First-principles data

## KMg4Sb3 (space group P4/mmm), Cu substituting for Mg, 1 in 16
PBEsol+U results
remark: doubtful
net μ_spin per cell: 0.246 μB
maximum site-projected spin moment: 0.029 μB

## beta1-ThK2F6, neutral point defect Vac_F (10-fold site), 27-atom cell
r2SCAN results
net μ_spin per cell: 1 μB
maximum site-projected spin moment: 0.116 μB

## Cs3Li3As2 (space group R-3m), Sn substituting for As, 1 in 8
TASK results
net μ_spin per cell: 1 μB
maximum site-projected spin moment: 0.211 μB

## ordered Cs0.5K0.5CdP (space group P-3m1), neutral point defect Vac_P, 24-atom cell
PBEsol results
remark: doubtful
net μ_spin per cell: 0.444 μB
maximum site-projected spin moment: 0.027 μB